First-principles data

crystal  space group  system  theory  remark  surface formation energy [J/m2]
Zr₃O(021) surface  Cmmm, orthorhombic  -  DFT (r2SCAN)  -  1.90
SrI2  Pbca  (101) surface  r2SCAN+rVV10  perhaps lowered by a distortion  0.29
IrCo(101̄1) surface  P6̄m2, hexagonal  -  DFT (r2SCAN)  -  2.59
HgTeO2F2  Cmcm  (100) surface  DFT (r2SCAN)  -  0.19
VCr₄CuOS₇(101̄4) surface  R3m, rhombohedral  -  DFT (r2SCAN)  may be polar  1.09
MoCr₂O₇(100) surface  Cm, monoclinic  -  DFT (r2SCAN)  -  0.37
Li3SrCuTe3  R3m  (10-17) surface  r2SCAN+rVV10  -  0.40
FeSi  C2/m  (010) surface  DFT (r2SCAN)  -  1.96
Ru₃Tc(001) surface  Pmm2, orthorhombic  -  DFT (r2SCAN)  -  3.00
W₂Ta₂TiB₄C₃(101̄2) surface  P6̄m2, hexagonal  -  DFT (r2SCAN)  -  3.43
V₄La₂Li₃O₁₂(021) surface  Cmmm, orthorhombic  -  DFT (r2SCAN)  -  1.00
BeInAl2SiN5  P21  (100) surface  DFT (r2SCAN)  -  1.88